Computed values

## H-passivated Si(110) surface with one H bonded to each top-layer Si, band of the bend of SiH bonded to three Si (2 modes per cell) at the reacting site before the step Si-H* + HfCl4 → Si-HfCl3* + HCl, simulation cell of 1.3 nm²
rev-vdW-DF2 results
remark: not checked against measurements
infrared intensity per cell for polarization perpendicular to the surface: 1.2 km/mol

## α-quartz SiO2(0001) with 9.7 F per nm², band of the Si-F stretch of F bonded to Si (the lower in wavenumber of 2 such; one mode per cell), 1.4 nm² cell
r2SCAN+rVV10 results
remark: not checked against measurements
infrared intensity per cell for polarization perpendicular to the surface: 130 km/mol